Calculated properties

NiRhF6 (R-3, rhombohedral), (10-10) face, slab thickness = 5.7 Å by DFT (LDA) => work function φ 8.09 eV
Zr2MoGe6 (C222, orthorhombic), neutral molybdenum-on-zirconium antisite (MoZr), 36-site supercell by DFT (PBEsol) => density of electronic states g(E) within roughly 0.4 eV on either side of the Fermi level 0.350 states/eV per atom
Sn2PtS4Se2, neutral selenium vacancy (VSe) (next to 1 Pt and 2 Sn) in a sheet, 27-site supercell by hybrid DFT (HSE06) => thickness between the outermost atoms 3.346 Å, mean radial displacement of the defect's first coordination shell (positive outward) 0.078 Å, greatest distance moved by any host atom 0.566 Å
Ba4PtP, (001) film, about 10 Å thick (on the ordered crystal's own axes) by DFT (r2SCAN) => work function φ 2.31 eV